First-principles data

We ran r2SCAN+rVV10 with HSE06 band edges on Pm-3m PdCu3(111) on P-3m1 ZrSe2(0001) (remark: this method failed a lab check: a barrier's change between two metals on one substrate) and found that its n-type SBH is 0.15 eV and its p-type SBH is 0.69 eV.
We ran r2SCAN+rVV10 on the W (110) (Im-3m)/cubic ZnSe (110) interface and found that its minimum interfacial distance is 2.56 angstrom and its interfacial dipole shift is 0.70 eV.
When the ML PtTe2/Zn (10-10) interface is calculated with r2SCAN+rVV10 with HSE06 band edges (remark: this method failed a lab check: a barrier's change between two contacts, against spectra), the n-type SBH is 0.692 eV and the p-type SBH is -0.041 eV.
When R-3m PtCoO2(0001) on P63/mmc CaIn2P2(0001) is calculated with r2SCAN+rVV10, the minimum interfacial distance is 2.37 angstrom and the interfacial dipole shift is 1.25 eV.
We ran r2SCAN+rVV10 on the tetragonal HfO2 (001)/tetragonal CaZnF4 (001) interface and found that its ideal work of separation (W_sep) is 1.98 J/m^2, its minimum interfacial distance is 2.06 angstrom and its interfacial dipole shift is -0.07 eV.
We ran r²SCAN on the Ta2Ni/Ga2AsSb (001) contact and found that its interfacial energy is 0.72 J/m^2.
We ran r2SCAN+rVV10 on the tetragonal TiAl3 (101)/tetragonal NbO2 (101) interface and found that its minimum interfacial distance is 1.77 angstrom and its interfacial dipole shift is 0.89 eV.
When Sb substituting for Si at the C54-TiSi2(311)/Si(111) interface (at a coverage of 0.43 × 10¹⁴ atoms cm⁻²) is calculated with r²SCAN (remark: the contact is strongly strained; the reference site may not be converged; an idealized interface; this method failed its lab check), the segregation energy relative to bulk silicon is -0.79 eV and the segregation energy E_seg referenced to C54-TiSi2 bulk (negative = favors interface) is -0.55 eV.
When Cm ScAl3N4(010) [wurtzite (11-20)] on Pnnm RuP2(010) is calculated with r2SCAN+rVV10, the ideal work of separation (W_sep) is 1.83 J/m^2, the minimum interfacial distance is 1.71 angstrom and the interfacial dipole shift is -2.08 eV.
When P-3m1 HfTe2(0001) on P63/m Si3N4(0001) is calculated with r2SCAN+rVV10 (remark: this method failed a lab check: work of separation), the ideal work of separation (W_sep) is 0.44 J/m^2.
When the Au (111)–MgTiO3 (10−14) interface is calculated with r2SCAN+rVV10 with HSE06 band edges, the n-type SBH is 1.81 eV.
We ran r2SCAN with HSE06 band edges on the TaRh3/InP (001) contact (remark: this method failed its lab check) and found that its n-type SBH is 0.51 eV and its p-type SBH is 0.83 eV.